Computed values

Ra2AuBi in #225, carriers: holes by PBEsol, with the gap widened to HSE06's => ion-clamped dielectric constant (Eg increased to the HSE06 value) 17.5, static relative permittivity εr with the bandgap opened to match HSE06 30.9
Li3Ir in #225 by DFT-LDA => net magnetization 0.00 Bohr magnetons per atom
Li2PdGe in #216 by linear response in r2SCAN => λ 0.50
Rb4WO5 in C2 by r2SCAN meta-GGA => volumetric mass density 4.92 g/cc, energy relative to competing phases 18 meV atom⁻¹, E_coh 4.58 eV atom⁻¹
WFeP2 in #194, treated as non-magnetic by r2SCAN meta-GGA => formation energy from the elements -0.36 eV atom⁻¹
α-quartz GeO2 in #152 by DD-RSH-CAM with spin-orbit coupling => calculated VBM–CBM gap 7.86 eV [lab value: band gap = 6.6 eV (hexagonal, quartz type)]
LaGe in Cmcm by r2SCAN+rVV10 => maximum local magnetic moment 0.12 μ_B, magnetic polarization J 0.08 T, absolute DOS spin polarization at EF 19 %, FM stabilisation energy against the most favourable competing order 8 meV per magnetic atom
Ca2OsH6 in #225 by r2SCAN meta-GGA => formation energy from the elements -0.71 eV atom⁻¹
rock-salt CdTe by PBEsol with the coupling to phonons => electronic specific heat coefficient γ 6.70 mJ/(mol K²)
Sr6PtAs in #148 by r2SCAN meta-GGA => calculated VBM–CBM gap 0.00 eV
Li2HgI4 in #25 by HSE06 hybrid DFT => formation energy from the elements -0.87 eV atom⁻¹
LiInSiO4 in #62 by HSE06 hybrid DFT => calculated smallest direct gap 5.17 eV
scheelite-type LuAsO4 by r2SCAN+rVV10 => formation energy from the elements -2.65 eV atom⁻¹
ZrVSb in #164, treated as non-magnetic by r2SCAN meta-GGA => calculated VBM–CBM gap 0.00 eV
CaMgHg2 in #225 by r2SCAN meta-GGA => volumetric mass density 8.27 g/cc, energy relative to competing phases -18 meV atom⁻¹, E_coh 1.64 eV atom⁻¹, Fermi-level density of states 0.47 per eV per atom
LiRh2Sb in Fm-3m, element: Sb by PBEsol, harmonic => lowest zone-centre optic phonon wavenumber calculated with PBEsol (negative when imaginary) 169 cm^-1, highest Γ-point phonon frequency without LO-TO splitting (PBEsol) 399 cm^-1, PBEsol-calculated frequency of the lowest-lying cell-doubling phonon (negative for an unstable mode) 95 cm^-1, largest imaginary phonon frequency from PBEsol (shown as negative, 0 if none) 0 cm^-1, highest phonon frequency calculated with PBEsol 405 cm^-1, PBEsol mean phonon frequency ⟨ω⟩ 215 cm^-1